NbSe3S8 (C2) | rVV10 (remark: doubtful: the cell and its end members may not have kept one structure) | ΔE_mix vs. C2 SeS2 and C2 NbS2: 191.4 meV atom⁻¹